Simulation summary

Calculations on a C atom (bonded to 2 H, C and Si) of intact adsorbed (3-aminopropyl)triethoxysilane on H-covered Ru(0001) (θ = 1 ML, fcc sites) (coverage 0.63 × 10¹⁴ cm⁻²) with r²SCAN+rVV10 (remark: at best metastable, as a reacted form is lower) yield a shortest bond length C-H of 1.09 Å, a longest bond length C-H of 1.10 Å, a bond length C-C of 1.55 Å, a bond length C-Si of 1.86 Å and a height above the adsorbate-free surface's top heavy atom of 4.6 Å.